First-principles data

| Formula | System | Functional | Remark | Transition level above valence band of 4H-SiC (0/-1) [eV] | Transition level below conduction band of 4H-SiC (0/-1) [eV] | Transition level above valence band of amorphous SiO2 (0/-1) [eV] | Transition level below conduction band of amorphous SiO2 (0/-1) [eV] |
|---|---|---|---|---|---|---|---|
| interstitial O near the interface of SiO$_2$ with the polar 4H-SiC faces, (0001) and (000-1) | Si-face 4H-SiC(0001)/SiO$_2$ interface 1, 7.2 Å on the 4H-SiC side, 1 C + 2 Si coordination for charge +2, 4 Si coordination for charge -2 | HSE06 | one site in one model; one charge is only metastable; this method missed its lab check | 4.14 | -1.00 | 6.20 | 1.27 |